Calculated properties

At the r2SCAN+rVV10 level, the lanthanum yttrium silicide LaY3Si4 (Cm) shows a computed band gap of 0.0 eV.
At the r2SCAN+D4+SOC level, a neutral vacant selenium site (Va_Se) (site 5 of 5) in Mg2Cd4SSe5 (Pm) (relative to the pure elements, supercell of 48 atoms) (remark: doubtful: it includes the strain energy of another functional's geometry) shows a formation energy of 4.0 eV.